First-principles data

r²SCAN+U gives F5Ni2 (Cmmm) a maximum local magnetic moment of 1.43 μB, a saturation magnetization of 0.00 T, an absolute spin polarisation at the Fermi level of 0.0 % and a min(E_non-FM) − E_FM of -10 meV per magnetic atom.